Computed values

PBEsol predicts that Ga16GeAs15 (I-43m) has a unit cell dimension a of 11.38 angstrom.

PBE gives tetragonal ZrHfSi2O8 (I-4m2) a unit cell dimension a of 6.649 angstrom, a lattice parameter c of 6.018 angstrom, a mass per unit volume of 5.666 g cm⁻³, an average nearest-neighbor distance of 1.723 angstrom and a mean Si–neighbor distance (4 nearest neighbors) of 1.639 angstrom.

PBE+D3(BJ) gives I at a substitutional site in trigonal tellurium (P3221) (biaxial ε∥ = +1% on (0001), 3.7% I) a unit cell dimension a of 4.353 angstrom, a lattice parameter c of 6.084 angstrom, an average distance from the dopant site to its 2 nearest neighbors of 3.216 angstrom and a lattice volume change on a per-atom basis of 3.138 %.

PBEsol predicts that orthorhombic ordered In0.5Ga0.5S (Pmn21) has a unit cell dimension a of 3.772 angstrom, a unit-cell parameter b of 4.467 angstrom and a lattice parameter c of 10.14 angstrom.

PBE gives monoclinic AlGaYN3 (P21) a unit cell dimension a of 5.858 angstrom, a unit-cell parameter b of 5.225 angstrom, a lattice parameter c of 5.910 angstrom, a mass per unit volume of 4.811 g cm⁻³, an average nearest-neighbor distance of 1.973 angstrom and a β (conventional cell) of 119.7 degrees.

In experiments on AlNb4C3 (P63/mmc), a = 3.13, c = 24.12 Å. PBE gives AlNb4C3 MAX phase a unit cell dimension a of 3.141 angstrom and a lattice parameter c of 24.27 angstrom.

PBEsol gives trigonal Pd2NiCo3Fe3 (P31m) a unit cell dimension a of 4.435 angstrom, a lattice parameter c of 6.229 angstrom, a mass per unit volume of 9.636 g cm⁻³, an average nearest-neighbor distance of 2.490 angstrom and a closest atom–atom distance of 2.454 angstrom.

PBE predicts that orthorhombic AlGaInAs3 (Imm2) has a unit cell dimension a of 4.158 angstrom, a unit-cell parameter b of 4.164 angstrom, a lattice parameter c of 17.68 angstrom, a mass per unit volume of 4.734 g cm⁻³, an average nearest-neighbor distance of 2.523 angstrom and a closest atom–atom distance of 2.493 angstrom.

PBEsol gives Ge substituting for Sb (next to 2 S, 2 Se and 1 Te) in AsSb3STe2Se3 (Cm) (1 in 9) a unit cell dimension a of 14.15 angstrom, a unit-cell parameter b of 3.936 angstrom, a lattice parameter c of 9.717 angstrom, an average distance from the dopant site to its 5 nearest neighbors of 2.791 angstrom and a lattice volume change on a per-atom basis of -1.736 %.

PBE predicts that a Ga substitutional on Al in hexagonal AlBaGe (P-6m2) (1 in every 8, with +2.25% equibiaxial strain parallel to (0001) in the ordered crystal's frame) has a unit cell dimension a of 4.482 angstrom, a lattice parameter c of 5.100 angstrom, an average distance from the dopant site to its 3 nearest neighbors of 2.600 angstrom and a lattice volume change on a per-atom basis of -0.166 %.

PBE gives a Cl substitutional on P (site 2 of 2) in barringerite (diiron phosphide) (1-in-9 replacement) a unit cell dimension a of 5.790 angstrom, a lattice parameter c of 3.447 angstrom, an average distance from the dopant site to its 9 nearest neighbors of 2.333 angstrom and a lattice volume change on a per-atom basis of 0.112 %.

PBEsol predicts that orthorhombic PdPtSi2 (Pmn21) has a unit cell dimension a of 3.539 angstrom, a unit-cell parameter b of 5.553 angstrom, a lattice parameter c of 5.993 angstrom, a mass per unit volume of 10.09 g cm⁻³, an average nearest-neighbor distance of 2.425 angstrom and a closest atom–atom distance of 2.416 angstrom.

PBEsol predicts that a Sc substitutional on Hf (site 2 of 3) in hexagonal ZrHf5 (P-6m2) (1-in-20 replacement) has a unit cell dimension a of 3.166 angstrom, a lattice parameter c of 15.06 angstrom, an average distance from the dopant site to its 12 nearest neighbors of 3.143 angstrom and a lattice volume change on a per-atom basis of 0.140 %.

PBE predicts that orthorhombic WHf (Cmmm) has a unit cell dimension a of 3.320 angstrom, a unit-cell parameter b of 4.746 angstrom, a lattice parameter c of 4.668 angstrom, a mass per unit volume of 16.36 g cm⁻³, an average nearest-neighbor distance of 2.864 angstrom and a closest atom–atom distance of 2.864 angstrom.

PBE+D3(BJ) gives Sb substituting for S in Ga4Te2SeS (P3m1) (1 in 4) a unit cell dimension a of 3.935 angstrom, a lattice parameter c of 16.01 angstrom, an average distance from the dopant site to its 3 nearest neighbors of 2.629 angstrom and a lattice volume change on a per-atom basis of 1.345 %.

PBE gives monoclinic ordered GaP0.8As0.2 (Cm) a unit cell dimension a of 13.03 angstrom, a unit-cell parameter b of 3.929 angstrom, a lattice parameter c of 9.621 angstrom, a mass per unit volume of 4.243 g cm⁻³, an average nearest-neighbor distance of 2.393 angstrom and a β (conventional cell) of 119.5 degrees.

LDA gives a H substitutional on O (site 5 of 7) in orthorhombic MoRe3O12 (Cmmm) (dopant: H, 8.33%) a unit cell dimension a of 7.505 angstrom, a unit-cell parameter b of 15.01 angstrom, a lattice parameter c of 3.751 angstrom, an average distance from the dopant site to its 2 nearest neighbors of 1.875 angstrom and a lattice volume change on a per-atom basis of -0.170 %.

PBEsol predicts that a C substitutional on N in orthorhombic boron nitride (Cmc21) (biaxial ε∥ = +1% on (11-20), doping level 1/16) has a unit cell dimension a of 2.543 angstrom, a unit-cell parameter b of 4.448 angstrom, a lattice parameter c of 4.247 angstrom, an average distance from the dopant site to its 4 nearest neighbors of 1.585 angstrom and a lattice volume change on a per-atom basis of 0.221 %.

rev-vdW-DF2 predicts that a Sb substitutional on Sn (next to 5 S) in orthorhombic ordered SnS0.75Se0.25 (Imm2) (1-in-12 replacement) has a unit cell dimension a of 4.133 angstrom, a unit-cell parameter b of 8.219 angstrom, a lattice parameter c of 11.65 angstrom, an average distance from the dopant site to its 5 nearest neighbors of 2.757 angstrom and a lattice volume change on a per-atom basis of -0.406 %.

PBE predicts that S substituting for O in rock-salt ZnO (Fm-3m) (1 in 16) has a unit cell dimension a of 4.385 angstrom, an average distance from the dopant site to its 6 nearest neighbors of 2.339 angstrom and a lattice volume change on a per-atom basis of 3.931 %.

rev-vdW-DF2 predicts that a P substitutional on S in trigonal ordered MoS0.5Te1.5 (P3m1) (1-in-4 replacement) has a unit cell dimension a of 3.452 angstrom, a lattice parameter c of 13.44 angstrom, an average distance from the dopant site to its 3 nearest neighbors of 2.443 angstrom and a lattice volume change on a per-atom basis of -0.494 %.

PBE predicts that Zn substituting for Al in GaAlSb2 (R3m) (1 in 7) has a unit cell dimension a of 4.388 angstrom, a lattice parameter c of 21.55 angstrom, an average distance from the dopant site to its 4 nearest neighbors of 2.650 angstrom and a lattice volume change on a per-atom basis of -0.507 %.

In experiments on PtSe2 (P-3m1), a = 3.724, c = 5.062 Å (trigonal, C6) and the density is 9.53 g/cm³. PBE+D3(BJ) predicts that CdI2-type platinum diselenide has a unit cell dimension a of 3.771 angstrom, a lattice parameter c of 4.805 angstrom, a mass per unit volume of 9.905 g cm⁻³, an average nearest-neighbor distance of 2.527 angstrom and an average interlayer distance d of 4.805 angstrom.

PBE predicts that a Nb substitutional on Sn in trigonal ordered Sn0.2Si0.8C (P3m1) (1-in-4 replacement) has a unit cell dimension a of 3.165 angstrom, a lattice parameter c of 13.26 angstrom, an average distance from the dopant site to its 4 nearest neighbors of 2.055 angstrom and a lattice volume change on a per-atom basis of -0.991 %.

PBE gives a Be substitutional on Ga (site 4 of 7) in triclinic Ga7As3PSb3 (P1) (1-in-14 replacement) a unit cell dimension a of 7.153 angstrom, a unit-cell parameter b of 7.175 angstrom, a lattice parameter c of 7.187 angstrom, an average distance from the dopant site to its 4 nearest neighbors of 2.365 angstrom and a lattice volume change on a per-atom basis of -2.323 %.

PBE gives an In substitutional on Sn in rutile tin dioxide (1-in-8 replacement) a unit cell dimension a of 4.861 angstrom, a lattice parameter c of 3.255 angstrom, an average distance from the dopant site to its 6 nearest neighbors of 2.167 angstrom and a lattice volume change on a per-atom basis of 1.603 %.

PBEsol predicts that Cu substituting for Zn in YPtZn (I4mm) (11.1% Cu) has a unit cell dimension a of 3.524 angstrom, a lattice parameter c of 8.947 angstrom, an average distance from the dopant site to its 14 nearest neighbors of 3.101 angstrom and a lattice volume change on a per-atom basis of -0.494 %.

r2SCAN gives a C substitutional on N (next to 1 Ge and 3 Si) in orthorhombic GeSi2N4 (Imma) (1-in-16 replacement) a unit cell dimension a of 5.604 angstrom, a unit-cell parameter b of 5.619 angstrom, a lattice parameter c of 7.921 angstrom, an average distance from the dopant site to its 4 nearest neighbors of 1.944 angstrom and a lattice volume change on a per-atom basis of 1.180 %.

PBE gives Ca3VCAs2 (P-6m2) a unit cell dimension a of 3.757 angstrom and a lattice parameter c of 12.88 angstrom.

PBEsol predicts that I substituting for S in Pb3S2Se (I4/mmm) (1 in 10) has a unit cell dimension a of 4.258 angstrom, a lattice parameter c of 18.08 angstrom, an average distance from the dopant site to its 6 nearest neighbors of 3.268 angstrom and a lattice volume change on a per-atom basis of 2.556 %.

PBE gives Ge substituting for Ga (site 3 of 3) in GaAlN2 (Cm) (1 in 9) a unit cell dimension a of 11.71 angstrom, a unit-cell parameter b of 3.183 angstrom, a lattice parameter c of 7.551 angstrom, an average distance from the dopant site to its 4 nearest neighbors of 1.950 angstrom and a lattice volume change on a per-atom basis of 1.127 %.

PBEsol gives a Ge substitutional on Sb in rhombohedral InMg4Sb (R-3m) (1-in-4 replacement) a unit cell dimension a of 4.722 angstrom, a lattice parameter c of 23.51 angstrom, an average distance from the dopant site to its 8 nearest neighbors of 2.840 angstrom and a lattice volume change on a per-atom basis of -2.565 %.